First-principles data

PBE run on ordered Mg0.25Zn0.75O (Pm-3m, cubic) (remark: doubtful: it includes the strain energy of another functional's geometry) finished: formation energy = -1.58 eV per atom